Simulation summary

1. tetragonal Al8Au4SrSi (P4mm): r2SCAN meta-GGA nearest-neighbour bond length d(Au–Si) 2.53 Å, nearest-neighbour bond length d(Au–Al) 2.57 Å, nearest-neighbour bond length d(Sr–Si) 3.25 Å
2. RbIrO3 (Cmcm): r2SCAN meta-GGA theoretical E_gap 0.00 eV
3. orthorhombic Ti3Pr2O8Cl2 (Pbcn): r2SCAN meta-GGA electron density-of-states effective mass 12 mₑ, effective density of states in the conduction band at 300 K 1e+21 cm⁻³, energy separation to the next conduction band 0.00 eV, valence-band hole effective mass 2.2 mₑ, valence band DOS mass 2.5 mₑ, effective valence band density of states (300 K) 9.7e+19 cm⁻³
4. Ag8AuF6 (P-3): r2SCAN meta-GGA mean Ag Bader volume 17.2 Å³, mean Au Bader volume 23.5 Å³, mean F Bader volume 11.9 Å³
5. tetragonal Al2Cu4TiHf (P4/mmm): r2SCAN meta-GGA DOS(EF) 0.34 per eV per atom
6. monoclinic IrRuNi2 (Cm): r2SCAN meta-GGA avg. Im ε_inter for λ from 800 to 2500 nm 94
7. rhombohedral Zn2CsSbBr8 (R-3): HSE06 hybrid DFT theoretical E_gap 3.50 eV
8. monoclinic BiBa3Sb (P21/c): HSE06 hybrid DFT theoretical Eg^dir 0.87 eV, theoretical band gap in the presence of spin-orbit coupling 0.68 eV, theoretical SOC-corrected minimum direct gap 0.74 eV